Computed values

When a chromium substitutional on gallium in GaN (charge +1, spin 1, about C3v symmetry, nucleus: Ga with 4 N at 1.94 to 1.99 Å, 3.2 Å from the atom with the most spin, mean of 3 alike) is calculated with HSE (remark: the isotropic part lacks core polarization), the A_iso(⁶⁹Ga) is 21.3 MHz and the axial hyperfine coupling constant b of ⁶⁹Ga (with A∥ = a + 2b) is 1.48 MHz.